Computed values

We ran r²SCAN+D3(BJ) on a 2D slab of Hf2SSe3 (space group #31) (1-layer slab) and found that its directionally averaged hole effective mass (harmonic mean) is 0.207 m_e.
We ran HSE on NaZnHgGaO4 (space group #82) and found that its directionally averaged hole effective mass (harmonic mean) is 0.807 m_e and its enthalpy of mixing ΔH_mix from the I-42m end members NaHg2GaO4 and NaZn2GaO4 is -10.99 meV/atom.
We ran r²SCAN+D3(BJ) on a 2D slab of tetragonal bismuth oxychloride (2L) and found that its directionally averaged hole effective mass (harmonic mean) is 0.728 m_e.
We ran r²SCAN on MgCd4Se2Te3 (space group #8) and found that its directionally averaged hole effective mass (harmonic mean) is 0.293 m_e.
When Ru4SbAs3S4 (space group #1) is calculated with AK13, the directionally averaged hole effective mass (harmonic mean) is 1.214 m_e.
We ran HSE on Pb4Sn2S2TeSe3 (space group Cm) (remark: doubtful) and found that its directionally averaged hole effective mass (harmonic mean) is 0.130 m_e.
When a 2D slab of Pt2S3Se (space group #12) (1-layer slab) is calculated with DFT-LDA (remark: doubtful), the directionally averaged hole effective mass (harmonic mean) is 0.680 m_e.
When BaSrCa4P2Sb2 (space group I4mm) is calculated with SCAN+rVV10 (remark: doubtful), the directionally averaged hole effective mass (harmonic mean) is 2.102 m_e.